DFT results

Compound; Symmetry; Method; Shear modulus μ [GPa]; Modulus of elasticity in tension [GPa]
orthorhombic Al2 As4 Ba3; Pnma; r2SCAN+rVV10; 25; 62